Task: estimate the r2SCAN result for CdF$_8$Hg$_2$Sr (space group I-4m2, #119).
Answer: field gradient Vzz (Sr) -0.66 ×10²¹ V/m², field gradient's asymmetry (Sr) 0.00, quadrupole coupling size (Sr) 4.87 MHz, highest NQR line (Sr) 0.812 MHz, field gradient Vzz (Cd) 0.59 ×10²¹ V/m² and field gradient's asymmetry (Cd) 0.00

Task: estimate the r2SCAN result for BNbPt (space group Cmcm, #63).
Answer: interband ε2 (0.5 eV) 43, interband ε2 (0.75 eV) 38, interband ε2 (1 eV) 35, interband ε2 (1.25 eV) 32, interband ε2 (1.5 eV) 26 and interband ε2 (2 eV) 23